Computed values

hydroxylated wurtzite ZnO(0001) (5.6 bridging OH/nm²), reaction O-H* + RuCp2 → O-Ru(C5H5)* + CpH (RuCp2 = bis(cyclopentadienyl)ruthenium), 1.08 nm² cell / optB88-vdW//r²SCAN+rVV10 (remark: not checked against measurements; the polar slab has an unscreened field) / reaction energy before product desorption, relative to the separated reactants: 0.31 eV / E(separated products) − E(separated reactants): 1.20 eV / by-product desorption energy: 0.89 eV
wurtzite CoO(0001) with 5.7 bridging OH per nm² (a model of cobalt's native oxide), reaction MoO2Cl2 → MoO2Cl* + Cl* at a full inhibitor layer of 3-hexyne (bound by hexyne + H* → C6H11*; 2.8 per nm²), 1.40 nm² cell / HSE06-D3(BJ)//r²SCAN+rVV10 (remark: not checked against measurements; other bonds change too) / reaction energy before product desorption, relative to the separated reactants: -1.44 eV
a-HfO2 (6.7 OH/nm²), reaction [C6H6N]* + HfCpCl3 → Cl* + [C6H6N]Hf(C5H5)Cl2 (HfCpCl3 = trichloro(cyclopentadienyl)hafnium) at a full inhibitor layer of aniline (bound by aniline + OH* → C6H6N* + H2O; 4.2 per nm²), less one molecule per cell,, 1.19 nm² cell, gas at 10 Pa / transition-state theory on optB88-vdW//r²SCAN+rVV10 (remark: not checked against measurements; from a constrained structure, not a true saddle; one patch of a glass that a learned potential made; with estimated vibrations) / Arrhenius activation energy for reaction from the adsorbed state (250 °C): 0.85 eV / log k (base 10, k in s⁻¹) for the surface reaction from the adsorbed state at 250 °C: 3.8 / log10 of the probability of reaction per gas-surface collision at 250 °C: -5.9
bare Ir(111) surface, reaction Ru(EtCp)2 → C14H17Ru* + H* (by C-H scission; Ru(EtCp)2 = bis(ethylcyclopentadienyl)ruthenium), 1.02 nm² cell, gas at 10 Pa / transition-state theory on r²SCAN+rVV10 (remark: this method missed its lab check on sticking probabilities; a higher saddle may lie on the way; crowded by its periodic images; with estimated vibrations) / log10(k_rev/s⁻¹) at 250 °C: 6.8 / log10 of the probability of reaction per gas-surface collision at 250 °C: 0.0
bare Mo(110), reaction [C4H12O3Si]* + Mo(CO)6 → [C4H12O3Si]Mo(CO)5* + CO at a full inhibitor layer of butyltrihydroxysilane (bound by Si(nBu)(OH)3 → SiC4H11O3* + ½ H2; 5.2 per nm²), 1.54 nm² cell / r²SCAN+rVV10 (remark: not checked against measurements; from a constrained structure, not a true saddle; the reference layer relaxed to a lower form) / transition-state energy relative to the separated reactants: 4.50 eV / surface reaction barrier starting from the adsorbed state: 4.90 eV
a-TiO2 (4.1 OH/nm²), reaction O-[C3H9Si]* + TiCl4 → O-TiCl3* + [C3H9Si]Cl at a full inhibitor layer of (dimethylamino)trimethylsilane (bound by SiMe3(NMe2) + H* → SiC3H9* + C2H7N; 3.4 per nm²), 1.46 nm² cell, gas at 10 Pa / transition-state theory on ωB97M-V//r²SCAN+rVV10 (remark: not checked against measurements; one patch of a glass that a learned potential made; with estimated vibrations) / Arrhenius activation energy for reaction from the adsorbed state (250 °C): 1.57 eV / log k (base 10, k in s⁻¹) for the surface reaction from the adsorbed state at 250 °C: -2.0 / log10(k_rev/s⁻¹) at 250 °C: 1.0 / log10 of the probability of reaction per gas-surface collision at 250 °C: -8.3
bare TiN(100) surface, reaction Mo(CO)6 → Mo(CO)5* + CO* at a full inhibitor layer of butyltrihydroxysilane (bound by Si(nBu)(OH)3 → SiC4H11O3* + ½ H2; 5.6 per nm²), less one molecule per cell,, 1.78 nm² cell / r²SCAN+rVV10 (remark: not checked against measurements; a surface atom is drawn up, over an unknown barrier; from a constrained structure, not a true saddle; its electronic state is in doubt) / transition-state energy relative to the separated reactants: 5.30 eV / surface reaction barrier starting from the adsorbed state: 5.92 eV / shift of the transition-state energy by the inhibitor, inhibited less uninhibited surface, each at its best site: 6.38 eV
bare TaN(100), cubic phase, distorted, reaction Hf(NMe2)4 → C8H23HfN4* + H* (by C-H scission, on the surface's metal atoms; Hf(NMe2)4 = tetrakis(dimethylamido)hafnium) at a full inhibitor layer of 3-hexyne (bound by hexyne → C6H9* + ½ H2; 3.2 per nm²), less one molecule per cell,, 1.54 nm² cell / r²SCAN+rVV10 (remark: an unconfirmed saddle; its electronic state is in doubt; the ideal slab's distortion is peculiar to this cell) / reacting C-H distance at the transition state: 2.14 Å / reacting H-Ta distance at the transition state: 1.85 Å / reacting C-Ta distance at the transition state: 3.65 Å
bare Cu(111) surface, reaction C4H11O3Si* + H2O → Si(nBu)(OH)3 + OH* at a full inhibitor layer of butyltrihydroxysilane (bound by Si(nBu)(OH)3 → SiC4H11O3* + ½ H2; 5.4 per nm²), 1.48 nm² cell, gas at 10 Pa / transition-state theory on optB88-vdW//r²SCAN+rVV10 (remark: r2SCAN+rVV10 missed its lab check on layers' densities and losses; a higher saddle may lie on the way; a lower path may exist) / log10(k_rev/s⁻¹) at 250 °C: 12.7 / log10 of the probability of reaction per gas-surface collision at 250 °C: -10.4
SiOCH, modeled as methylated amorphous SiO2 with 2.8 Si-CH3 and 1.4 OH per nm², reaction O-[C3H9Si]* + Cu(dmap)2 → O-Cu(dmap)* + [C3H9Si]dmap (Cu(dmap)2 = bis(1-dimethylamino-2-propoxo)copper) at a full inhibitor layer of (dimethylamino)trimethylsilane (bound by SiMe3(NMe2) + H* → SiC3H9* + C2H7N; 0.7 per nm²), 1.45 nm² cell, gas at 10 Pa / transition-state theory on HSE06-D3(BJ)//r²SCAN+rVV10 (remark: not checked against measurements; one patch of a glass that a learned potential made; the slab may have a lower form; with estimated vibrations) / log k (base 10, k in s⁻¹) for the surface reaction from the adsorbed state at 250 °C: -2.8
bare W(110) surface, reaction Hf(NMe2)4 → C8H23HfN4* + H* (by C-H scission; Hf(NMe2)4 = tetrakis(dimethylamido)hafnium) at a full inhibitor layer of tris(dimethylamino)(methyl)silane (bound by SiMe(NMe2)3 → SiC5H15N2* + C2H6N*; 1.3 per nm²), less one molecule per cell,, 1.48 nm² cell, gas at 10 Pa / transition-state theory on r²SCAN+rVV10 (remark: not checked against measurements; with estimated vibrations) / common logarithm of the net per-site reaction rate in s⁻¹ at 150 °C, competition from other reactions ignored: 4.1 / common logarithm of the net per-site reaction rate in s⁻¹ at 250 °C, competition from other reactions ignored: 4.1 / common logarithm of the net per-site reaction rate in s⁻¹ at 350 °C, competition from other reactions ignored: 4.0
a-Si3N4 with 4.3 NH2/nm² and 4.3 NH/nm², reaction N-H* + HfCl4 → N-HfCl3* + HCl at a full inhibitor layer of phenol (bound by phenol → C6H5O* + H*; 1.7 per nm²), 1.16 nm² cell, gas at 10 Pa / transition-state theory on r²SCAN+rVV10 (remark: not checked against measurements; its edge-sharing tetrahedra may be unusually reactive; one patch of a glass that a learned potential made; the slab has a lower form; with estimated vibrations) / log10 of the rate coefficient for desorption of the gaseous product in s⁻¹ at 250 °C: 5.9 / log10 of the probability of reaction per gas-surface collision at 250 °C: 0.0